Simulation summary

surface obtained by adding 10.1 N atoms per nm² to bare Mo(100), recoil ejection of N from the surface, outermost N atom with 5 N-Mo bonds to the surface, 7.976 eV recoil along the outward surface normal, 0.79 nm² cell, 0 K, single trajectory
functional: r2SCAN molecular dynamics
N rise (t = 93.42 fs): 3.51 angstrom